## polar orthorhombic (Pca21) HfO2 with Al on 6.25% of the cation sites and compensating vacancies on 1.56% of the O sites, clamped to the polar phase's (111) plane at -1% biaxial strain, in its own lowest orientation, one quasi-random Hf30Al2O63 cell
DFT (r2SCAN) results
remark: not checked against measurements
smallest of the three pseudocubic lattice parameters: 4.999 Å
pseudocubic lattice parameter bpc, with apc ≤ bpc ≤ cpc: 5.023 Å
long-axis lattice parameter of the pseudocubic cell: 5.224 Å

## bare Si(001)-2×1 surface, reaction SbH3(g) → SbH2* + H* (dissociative adsorption; SbH2 goes to the Ge atom and H to the Si atom) at neighbouring atoms of two dimers in one row (bare Si and bare Ge), slab model with a 2.36 nm² lateral cell
r²SCAN+rVV10 results
bond distance of the new Sb-Ge bond in the product state: 2.64 Å
bond distance of the new H-Si bond in the product state: 1.49 Å

## a free-standing (010) film of 6 cation layers cut from monoclinic (P21/c) HfO2, in-plane lattice relaxed, with areas as cut, bare
one-shot HSE06 on r²SCAN+rVV10 orbitals and geometries results
remark: not checked against measurements; the k-mesh can miss a band edge
average ionization potential of the two surfaces: 9.16 eV
electron affinity referenced to the mean vacuum level of the two surfaces: 3.51 eV
calculated band gap (counting any surface states): 5.66 eV

## reaction Ti(N(CH3)2)2(Cp)* → Ti(N(CH3)2)(Cp)* + N(CH3)2* on Al-terminated Al3Ti(110)
optB88-vdW//rev-vdW-DF2 results
remark: the same calculation in rev-vdW-DF2 missed its lab check
activation energy from the adsorbed reactant: 0.55 eV

## bare Ru(0001), bis(ethylcyclopentadienyl)ruthenium adsorbed on a full inhibitor layer of benzenethiol (bound by PhSH → C6H5* + S* + ½ H2; 1.9 per nm²), 1.57 nm² cell
optB88-vdW//r²SCAN+rVV10 results
remark: not checked against measurements
ΔE_ads for the molecularly adsorbed state (negative = stable): -1.01 eV

## In-Zn-O in the amorphous phase (In:Zn at. ratio 1:2), O atom (bonded to 3 In and 1 Zn; 2.72 Å from the defect) at interstitial H (charge +1; as a hydroxyl; nearest metals Zn at 2.3 Å, Zn at 2.4 Å, In at 2.4 Å, Zn at 2.4 Å and In at 2.8 Å)
LAK on r²SCAN geometries results
remark: such values missed their lab check; a learned potential made the glass
NQCC C_Q for ¹⁷O: -2.21 MHz

## gaseous PbH⁻, triplet, anion of: lead monohydride
PBE0-D3(BJ)//ωB97X-D3(BJ) results
remark: the singlet is spin-contaminated, so the true gap is probably about twice this
singlet–triplet electronic energy gap (ES − ET): 0.23 eV

## free-standing ZrO₂ slab (parent phase: polar orthorhombic Pca21, orientation: (010), cation layers: 6), polar axis [001], no adsorbates
r²SCAN+rVV10 results
remark: not checked against measurements; the k-mesh can miss a band edge
mean electron affinity χ of the two faces, referenced to the bulk conduction band minimum: 3.27 eV

## clean α-Al₂O₃(0001), surface O atom (bonded to 3 Al, and to Mo of the adsorbate; 0.1 Å below the adsorbate-free surface's top heavy atom; one of 2 alike) beside the adsorbed product of the step MoCl5 → MoCl4* + Cl*, adsorption density 0.73 nm⁻²
r²SCAN on r²SCAN+rVV10 geometries results
remark: the product may have lower forms
ground-state QTAIM charge of O: -1.53 e
atoms-in-molecules (AIM) charge on O with the core vacancy present and its charge counted: -0.93 e
range (max − min) of O 1s shifts over like atoms in the initial-state approximation: 0.33 eV

## P21/c ZrO₂ with 12.5% of the cations replaced by Ti, zero external stress, random alloy modelled by one Zr₂₈Ti₄O₆₄ SQS
DFT (r2SCAN) results
tr(ε^S)/3 (static, relative): 22.6
minimum principal static dielectric constant (clamped, constant strain): 17.5
intermediate principal value of the clamped static dielectric tensor: 24.0
largest principal static dielectric constant at fixed strain: 26.3

## the gas-phase dissociative electron attachment e⁻ + WBr → W + Br⁻
ωB97M-V//ωB97X-D3(BJ) results
remark: not checked against measurements; a ground state's spin is unsure
thermochemical threshold at 0 K: 0.35 eV

## In-Ga-Zn oxide (amorphous, 5:1:6 metal atomic ratio), O atom (bonded to 2 In and 2 Zn at 2.03 to 2.18 Å), non-defective cell, melt-quench realization 3
HSE06 on r²SCAN geometries results
remark: such values missed their lab check; a learned potential made the glass
NQCC C_Q for ¹⁷O: 3.24 MHz